When an F atom (bonded to H, and to Hf of the surface; donating an H bond to O) of intact adsorbed HF on hydroxylated m-HfO2(001) at a bridging OH coverage of 7.6 nm⁻² (coverage 0.95 per nm²) is calculated with r²SCAN ΔSCF on r²SCAN+rVV10 geometries (remark: not checked against measurements; at best metastable, as a reacted form is lower), the F 1s core-level shift (CLS) from the line of F bound to H in gas-phase HF is -2.99 eV, the F 1s CLS in the initial-state approximation, relative to F bonded to H in isolated HF molecules is -0.09 eV and the final-state component ΔE_final of the F 1s shift from F bonded to H in HF gas is -2.90 eV.